DFT results

We ran r2SCAN with independent particles and HSE06's gap, where absorption reaches 1 per μm on boron phosphide [P63/mmc] (remark: by direct transitions alone, 0.13 eV above the indirect gap) and found that its absorption onset (α = 1 μm⁻¹) is 1.29 eV.
When Na4SrBi2 [I41/amd] is calculated with HSE06+D3, the atomic volume is 28.4 Å^3/atom.
When Cu2CdTiTe4 [P-42m] (temperature: 600, bands: hse06, carriers: holes, doping: 19) is calculated with r2SCAN's bands fitted to HSE06's (with spin-orbit coupling), the energy gap Eg of the band structure used, at the HSE06+SOC level is 1.01 eV.
When the (100) spinel In2MnO4 surface is calculated with r2SCAN+U (remark: may be polar), the surface energy is 1.53 J m-2.
When ScCsP2Se6 [P312] is calculated with r2SCAN+rVV10 with independent particles and HSE06's gap, the Abbe value is 8.7.
We ran r2SCAN meta-GGA on elpasolite ScNaCs2F6 [Fm-3m] and found that its crystallographic density Dx is 4.35 g cm⁻³ and its E_coh is 4.75 eV/atom.
We ran r2SCAN meta-GGA on ZrGa2ZnN4 [P3m1] and found that its modulus of rigidity is 108 GPa and its Young's modulus (Y) is 273 GPa.
When Zn6B2F9As3 [P31m] is calculated with r2SCAN+rVV10, the crystallographic density Dx is 3.68 g cm⁻³, the energy relative to the most stable decomposition products is 74 meV atom⁻¹ and the E_coh is 3.81 eV/atom.
When tin(IV) sulfide [R-3m] is calculated with r2SCAN+rVV10, the modulus of rigidity is 23 GPa and the Young's modulus (Y) is 57 GPa.
We ran DFT-LDA on Sr15LaBi12Br4 [Im-3m] and found that its crystallographic density Dx is 6.32 g cm⁻³, its energy relative to the most stable decomposition products is 124 meV atom⁻¹ and its electronic density of states at the Fermi level N(EF) is 0.61 per eV per atom.
When ordered Cu2Te2.5Se0.5 [Pmmn] is calculated with r2SCAN meta-GGA, the r2SCAN electron-phonon resistivity at 300 K in the lowest-resistivity direction is 55.67 μΩ-cm.
When the (0001) surface of LiAu2 [R-3m] is calculated with r2SCAN meta-GGA, the vacuum work function is 4.26 eV.
We ran r2SCAN meta-GGA on PbZnCs2 [Cmcm] (temperature: 300) and found that its c-axis phonon thermal conductivity κph at T = 300 K (Boltzmann transport equation, r²SCAN meta-GGA) is 0.39 W/m-K.
When Cs2Co2PtTe6 [P21/c] is calculated with r2SCAN meta-GGA, the modulus of rigidity is 15 GPa and the Young's modulus (Y) is 40 GPa.
When the (100) InRh2Sc surface [P4/mmm] is calculated with r2SCAN meta-GGA, the surface energy is 1.82 J m-2.
We ran r2SCAN meta-GGA on Mg3Al2Si3O12 [Ia-3d] and found that its high-frequency dielectric constant is 2.91, its minimum optical vibrational frequency is 120 1/cm, its maximum zone-center phonon frequency with LO-TO splitting is 1068 1/cm and its dielectric factor 1/ε∞ − 1/ε0 in the Fröhlich coupling is 0.267.